With GGA-PBEsol, we obtain for InAlO3 (C2/m) a me* of 0.29 m0.

Calculations on Sn3SiO8 (C2) with mBJ yield a me* of 0.39 m0.

Calculations on Hf5ZrN6O3 (Cm) with GGA-PBEsol yield a me* of 1.41 m0.

With PBE+D3(BJ), we obtain for a freestanding sheet of InS (indium monosulfide) (P6_3/mmc) (2 layers) a me* of 0.22 m0.

Calculations on a freestanding sheet of SnGe3Se4 (P2_1/m) (2 layers) with r2SCAN+rVV10 yield a me* of 0.21 m0.

Calculations on a freestanding sheet of 3R-tungsten disulphide (R3m) (1 layer) with r2SCAN+rVV10 yield a me* of 0.31 m0.

With GGA-PBEsol, we obtain for Pb2LaNbS3O3 (Pmm2) (remark: doubtful) a me* of 0.69 m0.

Calculations on Zr2O2STe (P2_1) with GGA-PBE yield a me* of 0.91 m0.

With PBE+D3(BJ), we obtain for a freestanding sheet of Sb2Se2Te (R3m) (2 layers) a me* of 0.11 m0.

Calculations on a freestanding sheet of Ga2TeSe (P3m1) (1 layer) with revPBE+D3(BJ) yield a me* of 0.16 m0.

Calculations on SnGe2O6 (C2/c) with r²SCAN yield a me* of 0.34 m0.

Calculations on BaSrZrO4 (Cmcm) with r²SCAN (remark: doubtful) yield a me* of 0.55 m0.